First-principles data

compound; case; theory; remark; transition level above valence band of monolayer WS2 (+4/+3) [eV]
tungsten vacancy close to the a-HfO₂/ML-WS₂ interface; monolayer WS₂ side of interface 2, 3.1 Å in, site with 6 S neighbours; TASK; "one site in one model; one charge is only metastable; includes a wider rearrangement of the stack; not converged with the cell's size; a broken-symmetry spin state; the same calculation in HSE06 missed its lab check"; -0.45